AgTlO₂(112̄0) [R3̄m], 5.1 Å thick by HSE (remark: doubtful: this k-mesh is coarse for a metal) => ionization potential (IP) 6.0 eV
Cd2Zn3Se5 [I-4m2], (100) surface, 4.1 Å film by GGA-PBEsol => ionization potential (IP) 5.6 eV
strontium peroxide(100) [Cmcm], 12.9 Å thick by HSE => ionization potential (IP) 5.1 eV
ordered Sn₀.₈Ge₀.₂S₀.₈Se₁.₂ [Cm], two-dimensional (2D) nanosheet, 2-layer by rVV10 => ionization potential (IP) 6.2 eV
Hf₂SnSe₆, two-dimensional (2D) nanosheet by GGA-PBEsol => ionization potential (IP) 5.7 eV
Y2PtAs2, (11-20) film, about 8 Å thick (on the ordered crystal's own axes), with Pd for the outermost Pt by HISS => ionization potential (IP) 4.0 eV
SrSnS₂(100) [P2₁/m], 8.4 Å thick by SCAN+rVV10 => ionization potential (IP) 4.7 eV
LiCaBi(100) [Pnma], 15.4 Å thick by LDA => ionization potential (IP) 3.5 eV